Compound  Symmetry  Case  Method  Remark  Result  lab value
sodium plumbite  #19  -  HSE06@PBE  -  calculated band gap 3.21 eV  -
cubic palladium diselenide  -  under uniaxial strain of +1.2% in the [001] direction  rev-vdW-DF2  -  density 7.259 g/cc; average nearest-neighbor distance ⟨d_NN⟩ 2.507 Å; d_min(Pd–first shell) 2.593 Å; largest Pd–ligand distance in the first coordination shell 2.630 Å; average strain perpendicular to the loading direction -0.492 %  unstrained PdSe2 (distorted pyrite-type orthorhombic, Pbca): density 6.77 g/cm³
Mo₃ReS₈ (molybdenum rhenium sulfide)  #44  under uniaxial strain of -1.5% in the [100] direction  PBE+D3(BJ)  -  unit-cell parameter a 3.086 Å; b-axis lattice constant 24.18 Å; lattice parameter c 5.470 Å; density 5.944 g/cc; average nearest-neighbor distance ⟨d_NN⟩ 2.388 Å; d_min(Mo–first shell) 2.389 Å  -
Sr₂HfPbO₆ (strontium hafnium lead oxide)  #225  fixed Sr₂TiPbO₆ cell  r²SCAN  doubtful  directionally averaged hole effective mass (harmonic mean) 0.625 m₀  -
RuCo₂NiSi₈ (ruthenium cobalt nickel silicide)  #160  -1% equibiaxial strain in (101̄0)  PET-OMat-S (machine-learned potential)  -  average volume per atom 13.4 Å^3/atom  -
SiGe  R-3m  on the lattice of SiSn  r²SCAN  -  average nearest-neighbor distance ⟨d_NN⟩ 2.588 Å; mean bond length between the Ge site and its 4 nearest neighbours 2.616 Å  -
Sc5GaN6  P4/mmm  +2% biaxial strain in the (001) plane  HSE  -  calculated band gap 1.09 eV  -
Cs₂HgSe (cesium mercury selenide)  #221  -  GGA-PBE  -  average electron effective mass 0.44 m₀  -
Ti-Nb-Mo-Al compound Ti₂NbMoAl₁₂  #123  -  PET-OMat-S (machine-learned potential)  -  lowest ω_opt(Γ) (< 0 if imaginary) 81.16 cm-1  -
ordered AlAs₀.₅Sb₀.₅  #123  2 GPa  GGA-PBEsol  -  average volume per atom 20.3 Å^3/atom  -
Rh-Pt-Ga compound RhPtGa₂  #123  -  GGA-PBE  -  average DOS within approximately ±0.2 eV of the Fermi level 0.438 states/eV per atom; mean magnitude of the group velocity on the Fermi surface 5.615 10⁵ m/s  -
ScGaN2  R-3m  +1% biaxial strain in the (0001) plane, other dimensions held  GGA-PBEsol  -  lowest ω_opt(Γ) (< 0 if imaginary) 128.3 cm-1; one-third of the trace of the high-frequency dielectric tensor 9.098  -
Co-Cu-Sn compound CoCu₅Sn₆  #148  +1.5% equibiaxial strain in (0001)  AM05  -  average DOS within approximately ±0.4 eV of the Fermi level 0.486 states/eV per atom  -
rhombohedral BTO  -  -  SCAN  -  directionally averaged hole effective mass (harmonic mean) 1.570 m₀  -
V₃Ga₂C (vanadium gallium carbide)  #213  -  GGA-PBE  -  formation enthalpy -0.38 eV/atom  -
ordered Zr₀.₅Hf₀.₅O₂  #119  -  DFT-LDA  -  average electron effective mass 0.60 m₀  -